tetragonal ScYN<sub>2</sub> (P4mm) was studied in HSE06, where its crystal density equals 5.157 g/cm^3, its average nearest-neighbour interatomic distance equals 2.264 Å, its lattice parameter a equals 3.337 Å, its unit-cell parameter c equals 14.05 Å and its mean distance between the yttrium site and the 6 closest atoms equals 2.378 Å.
GaWO4F (P4/nmm, no. 129) was studied in HSE06, where its crystal density equals 6.004 g/cm^3, its average nearest-neighbour interatomic distance equals 1.808 Å, its lattice parameter a equals 6.770 Å, its unit-cell parameter c equals 4.062 Å and its mean nearest-neighbour (NN) distance of tungsten for a coordination number of 4 equals 1.764 Å.
Within PBEsol, Mg2Cd2SSe2Te (Amm2) is found to have a crystal density of 4.425 g/cm^3, an average nearest-neighbour interatomic distance of 2.560 Å, a lattice parameter a of 4.280 Å, a lattice parameter b of 8.591 Å, a unit-cell parameter c of 12.06 Å and a mean distance between the magnesium site and the 4 closest atoms of 2.600 Å.
Within r²SCAN, tetragonal MnAuNi (I4mm) (remark: not the ground state) is found to have a crystal density of 12.18 g/cm^3, an average nearest-neighbour interatomic distance of 2.571 Å, a lattice parameter a of 3.070 Å, a unit-cell parameter c of 8.983 Å and a mean distance between the manganese site and the 12 closest atoms of 2.748 Å.
tetragonal Hg<sub>5</sub>S<sub>2</sub>Te<sub>3</sub> (I-4m2) was studied in r²SCAN, where its crystal density equals 7.653 g/cm^3, its average nearest-neighbour interatomic distance equals 2.716 Å, its lattice parameter a equals 4.508 Å, its unit-cell parameter c equals 30.97 Å and its mean distance between the mercury site and the 4 closest atoms equals 2.739 Å.
half-Heusler LiAlSn was studied in r²SCAN, where its crystal density equals 3.863 g/cm^3, its average nearest-neighbour interatomic distance equals 2.772 Å, its lattice parameter a equals 6.402 Å and its mean distance between the tin site and the 8 closest atoms equals 2.772 Å.
Within r²SCAN, rhombohedral PtFe<sub>2</sub>Ni (R-3m) is found to have a crystal density of 11.87 g/cm^3, an average nearest-neighbour interatomic distance of 2.540 Å, a lattice parameter a of 2.652 Å, a unit-cell parameter c of 25.19 Å and a mean distance between the platinum site and the 12 closest atoms of 2.674 Å.
Within r²SCAN, rhombohedral ZrTaC (R3m) is found to have a crystal density of 10.20 g/cm^3, an average nearest-neighbour interatomic distance of 2.213 Å, a lattice parameter a of 3.222 Å, a unit-cell parameter c of 15.43 Å and a mean distance between the zirconium site and the 3 closest atoms of 2.303 Å.
trigonal TaWCSe<sub>2</sub> (P3m1) was studied in r2SCAN+D3(BJ), where its crystal density equals 10.63 g/cm^3, its average nearest-neighbour interatomic distance equals 2.356 Å, its lattice parameter a equals 3.298 Å, its unit-cell parameter c equals 8.863 Å and its mean distance between the tungsten site and the 3 closest atoms equals 2.183 Å.
Mg2IrAl3 (P63/mmc) was studied in r²SCAN, where its crystal density equals 5.358 g/cm^3, its average nearest-neighbour interatomic distance equals 2.721 Å, its lattice parameter a equals 5.225 Å, its unit-cell parameter c equals 8.436 Å and its mean distance between the iridium site and the 6 closest atoms equals 2.583 Å.
tetragonal Bi<sub>3</sub>O<sub>4</sub>Cl (P4/mmm) was studied in r²SCAN, where its crystal density equals 8.611 g/cm^3, its average nearest-neighbour interatomic distance equals 2.414 Å, its lattice parameter a equals 3.921 Å, its unit-cell parameter c equals 9.109 Å and its mean distance between the chlorine site and the 20 closest atoms equals 3.603 Å.
Within r²SCAN, orthorhombic SrPbO<sub>2</sub> (Pmmn) is found to have a crystal density of 6.273 g/cm^3, an average nearest-neighbour interatomic distance of 2.192 Å, a lattice parameter a of 3.742 Å, a lattice parameter b of 6.179 Å, a unit-cell parameter c of 7.483 Å and a mean nearest-neighbour (NN) distance of lead for a coordination number of 2 of 2.081 Å.
Within r²SCAN, rhombohedral Pt<sub>3</sub>Pd<sub>5</sub> (R-3m) is found to have a crystal density of 15.44 g/cm^3, an average nearest-neighbour interatomic distance of 2.766 Å, a lattice parameter a of 5.532 Å, a unit-cell parameter c of 13.60 Å and a mean distance between the palladium site and the 12 closest atoms of 2.770 Å.
Within r²SCAN, tetragonal AgCo<sub>7</sub> (P4/mmm) is found to have a crystal density of 9.226 g/cm^3, an average nearest-neighbour interatomic distance of 2.471 Å, a lattice parameter a of 2.561 Å and a mean distance between the cobalt site and the 12 closest atoms of 2.528 Å.
Within PBEsol, tetragonal Li<sub>5</sub>InF<sub>8</sub> (I-4m2) is found to have a crystal density of 3.759 g/cm^3, an average nearest-neighbour interatomic distance of 1.941 Å, a lattice parameter a of 6.459 Å, a unit-cell parameter c of 6.385 Å and an average distance from the Li site to its first coordination shell of 2.345 Å.
rhombohedral MgLa<sub>2</sub>SnO<sub>6</sub> (R-3) was studied in HSE06, where its crystal density equals 6.684 g/cm^3, its average nearest-neighbour interatomic distance equals 2.114 Å, its lattice parameter a equals 5.700 Å, its unit-cell parameter c equals 13.69 Å and its mean distance between the tin site and the 6 closest atoms equals 2.047 Å.
Within r²SCAN, ZnHgS2 (Pmn21) is found to have a crystal density of 5.822 g/cm^3, an average nearest-neighbour interatomic distance of 2.391 Å, a lattice parameter a of 4.001 Å, a lattice parameter b of 7.075 Å, a mean nearest-neighbour (NN) distance of zinc for a coordination number of 4 of 2.368 Å and a mean nearest-neighbour (NN) distance of mercury for a coordination number of 4 of 2.552 Å.
hexagonal TiPdAl (P-62m) was studied in PBEsol, where its crystal density equals 6.596 g/cm^3, its average nearest-neighbour interatomic distance equals 2.632 Å, its lattice parameter a equals 7.340 Å, its unit-cell parameter c equals 2.934 Å and its mean distance between the palladium site and the 11 closest atoms equals 2.723 Å.
Within PBEsol, trigonal Cd<sub>2</sub>SnS<sub>3</sub> (P-3m1) is found to have a crystal density of 5.777 g/cm^3, an average nearest-neighbour interatomic distance of 2.742 Å, a lattice parameter a of 3.917 Å, a unit-cell parameter c of 9.513 Å and a mean distance between the cadmium site and the 6 closest atoms of 2.723 Å.
NbGaF6 (P312) was studied in PBEsol, where its crystal density equals 3.084 g/cm^3, its average nearest-neighbour interatomic distance equals 1.992 Å, its shortest F–neighbor distance in the first coordination shell equals 1.906 Å and its maximum first-shell bond length around fluorine equals 1.906 Å.
tetragonal cadmium orthosilicate (Cd<sub>2</sub>SiO<sub>4</sub>) (I-42d) was studied in r²SCAN, where its crystal density equals 5.438 g/cm^3, its average nearest-neighbour interatomic distance equals 1.804 Å, its lattice parameter a equals 7.560 Å, its unit-cell parameter c equals 6.773 Å and its mean distance between the cadmium site and the 4 closest atoms equals 2.216 Å.
tetragonal HfRu<sub>2</sub>Si<sub>2</sub> (I4/mmm) was studied in r²SCAN, where its crystal density equals 9.463 g/cm^3, its average nearest-neighbour interatomic distance equals 2.484 Å, its lattice parameter a equals 4.069 Å, its unit-cell parameter c equals 9.261 Å and its mean distance between the ruthenium site and the 4 closest atoms equals 2.336 Å.
Within r²SCAN, SrLaAl2Si2 (P-3m1) is found to have a crystal density of 3.880 g/cm^3, an average nearest-neighbour interatomic distance of 2.747 Å, a lattice parameter a of 4.231 Å, a unit-cell parameter c of 9.292 Å and a mean distance between the strontium site and the 12 closest atoms of 3.410 Å.
Ru2C (Pnnm) was studied in r²SCAN, where its crystal density equals 10.46 g/cm^3, its average nearest-neighbour interatomic distance equals 2.057 Å, its lattice parameter a equals 4.755 Å, its lattice parameter b equals 4.936 Å, its unit-cell parameter c equals 2.897 Å and its mean distance between the ruthenium site and the 3 closest atoms equals 2.061 Å.